crystal, space group, method, remark, result
TaCl5, C2/m, rev-vdW-DF2, has imaginary modes, shortest Cl-Cl distance 3.252 Å; shortest Cl-Ta distance 2.273 Å
triclinic MoOCl4, P-1, rev-vdW-DF2, has imaginary modes, shortest Cl-Cl distance 3.196 Å; shortest Cl-Mo distance 2.283 Å; shortest Cl-O distance 3.072 Å; shortest Mo-O distance 1.667 Å; shortest O-O distance 3.277 Å